Computed values

Task: estimate the PBEsol on HSE06 geometries result for O(i)–O(i) in α-quartz SiO2 in P3_221 (charge 0, spin 1, about C1 symmetry, nucleus: O with 2 Si at 1.61 to 1.62 Å, 2.41 Å from the atom with the most spin).
Answer: ¹⁷O hyperfine coupling (Axx + Ayy + Azz)/3 -3.50 MHz, axial component of the ¹⁷O hyperfine tensor, (A∥ − A_iso)/2 -1.58 MHz, ¹⁷O NQCC -5.66 MHz and atomic spin population (Voronoi partitioning) 0.019 electrons

Q: What does DD-PBE0 on HSE06 geometries give for Sn(Hf)–H(i) in monoclinic HfO2 (charge 0, spin 1/2, about C1 symmetry, nucleus: O with 3 Hf at 2.12 to 2.20 Å and 1 Sn at 2.24 Å, 2.24 Å from the atom with the most spin) (remark: this charge is never the stable one)?
A: The ¹⁷O hyperfine coupling (Axx + Ayy + Azz)/3 is -104 MHz, the axial component of the ¹⁷O hyperfine tensor, (A∥ − A_iso)/2 is -13.2 MHz, the ¹⁷O NQCC is -1.10 MHz and the atomic spin population (Voronoi partitioning) is 0.097 electrons.